Computed values

formula  space group  system  theory  remark  surface energy [J/m²]
Hf2W2N5  C2/m  (010) surface, 4.3 Å film  GGA-PBEsol  -  1.44
Cr1 S2  I-42d  (110) surface, 9.0 Å thick  vdW-DF-cx  doubtful: it includes the strain energy of another functional's geometry  0.35
h-TiAl2  -  (010) surface, 18.1 Å thick  RPBE  doubtful: it includes the strain energy of another functional's geometry  1.52
Au1 Pt1  P-6m2  (11-20) surface, 9.7 Å thick  PET-OMAD-S (machine-learned potential)  -  1.57
α-Ta2C  P-3m1  (10-10) surface, 5.4 Å thick  PET-OMat-S (machine-learned potential)  -  3.15
Ir1 Pt1 Si2  P21/m  (010) surface, 8.9 Å thick  PET-MAD-S 1.6 (machine-learned potential)  -  1.93
C1 Hf1 N1 Ti1  P4/mmm  (110) surface, 4.5 Å thick  GGA-PBE  -  1.48
ordered Ga0.2Al0.8As  Cm  (010) surface, 6.0 Å thick  GGA-PBEsol  -  0.83
As1 Ca1 Cd1 Cl1  P-6m2  (11-20) surface, 9.3 Å thick  GGA-PBE  -  0.17
ScCu2GaO4  P-3m1  (11-20) surface, 7.7 Å film  GGA-PBEsol  -  1.02
ordered Cd0.5Zn0.5Te  P3m1  (11-20) surface, 6.8 Å thick  GGA-PBE  -  0.18
ordered CdSe0.5Te0.5  P3m1  (11-20) surface, 9.1 Å thick  r²SCAN  -  0.24